DFT results

| compound | space group | system | method | remark | surface energy [J m⁻²] | observed |
|---|---|---|---|---|---|---|
| Li2AgIn | F-43m | (331) surface | r2SCAN | - | 0.8 | - |
| cryolite-type Na3CrF6 (100) surface | - | - | r2SCAN | - | 0.6 | - |
| tetragonal InSe (indium selenide) | I4/mmm, No. 139 | (103) facet | r2SCAN+rVV10 | - | 0.5 | - |
| orthorhombic intermetallic TiCu3 (012) surface | Pmmn, No. 59 | - | r2SCAN | - | 2.1 | - |
| orthorhombic CaVO3 (120) surface | - | - | r2SCAN | - | 0.9 | - |
| Cu2HgO4 | I41/a | (110) surface | r2SCAN | may be polar | 1.2 | - |
| hexagonal MoN2 (molybdenum nitride) | P-6m2, No. 187 | (10-13) facet | r2SCAN | may be polar | 2.4 | - |
| NiMnO2F2 | P2/c | (120) surface | r2SCAN+U | - | 0.9 | - |
| rhombohedral Mn2AlCr3S8 (manganese aluminum chromium sulfide) | R-3m, No. 166 | (02-21) facet | r2SCAN | may be polar | 0.9 | - |
| hexagonal LaAu3Si2 (lanthanum gold silicide) | P6/mmm, No. 191 | (10-12) facet | r2SCAN | - | 0.7 | - |
| SrLaMnSbO6 | Pc | (011) surface | r2SCAN | may be polar | 1.3 | - |
| orthorhombic intermetallic Ti3Zn2Ga (131) surface | Cmmm, No. 65 | - | r2SCAN | - | 1.8 | - |
| coesite (SiO2) | - | (010) facet, alternate slab termination | r2SCAN | may be polar | 2.6 | SiO2 (amorphous): mean surface energy 0.26 J/m² (296 K, total surface energy, anhydrous, heat of solution) |
| YSi2 | Cmmm | (061) surface | r2SCAN | - | 0.8 | - |
| LiSrCu | Pnma | (001) surface | r2SCAN | - | 0.6 | - |
| tetragonal TcCoSi4 (technetium cobalt silicide) | I4/mcm, No. 140 | (112) facet, spin polarisation off | r2SCAN | perhaps lowered by a distortion | 1.3 | - |